[PBEsol] orthorhombic RhW (100) surface (space group #51): E_vac − EF = 4.96 eV
[r²SCAN] tetragonal CuSr2N2 (110) surface (space group #139): E_vac − EF = 2.94 eV